Computed values

| compound | theory | remark | result |
|---|---|---|---|
| trigonal Si3N4(10-10) contacted by cubic FeCo(110) | r2SCAN+rVV10 with HSE06 band edges | this method failed a lab check: a barrier's change between two metals on one substrate | electron Schottky barrier 4.24 eV; hole Schottky barrier 1.90 eV |
| a-CaO on top of GaAs | dielectric-dependent PBE0 | a learned potential made the glass; this method failed its lab check | calculated insulator bandgap E_g 4.768 eV |
| In0.4375Ga0.5625As/In0.5625Ga0.4375As on InP(001) | HSE06 + spin-orbit coupling | - | conduction band offset ΔE_c (positive if lower in In0.4375Ga0.5625As) -0.035 eV; valence band offset ΔE_v (positive if lower in In0.5625Ga0.4375As) 0.008 eV; calculated band gap of In0.4375Ga0.5625As 0.627 eV; calculated band gap of In0.5625Ga0.4375As 0.601 eV |
| tetragonal BaSrTi2O6(100) [perovskite (110)] covered by monoclinic SrNb2O6(010) | r2SCAN+rVV10 | - | W_sep 2.06 J/m^2; shortest interfacial contact distance 1.92 Å; dipole potential step across the interface 0.01 eV |
| film of IrSi on 4H-SiC(000-1) | r2SCAN meta-GGA | - | interfacial energy 1.56 J/m^2 |
| tetragonal ZnGeP2(110) covered by rhombohedral As(0001) | r2SCAN+rVV10 | - | shortest interfacial contact distance 2.39 Å; dipole potential step across the interface -0.52 eV |
| SrTi0.5Sn0.5O3–YGaO3 heterointerface (substrate: SrTiO3(001)) | a dielectric-dependent hybrid + spin-orbit coupling | this method failed a lab check: barrier for electrons | conduction band offset ΔE_c (positive if lower in SrTi0.5Sn0.5O3) 0.896 eV |
| C2/m Ga2O3(100) on I-42d AgAlSe2(101) | r2SCAN+rVV10 | - | W_sep 0.80 J/m^2; shortest interfacial contact distance 1.80 Å; dipole potential step across the interface -1.02 eV |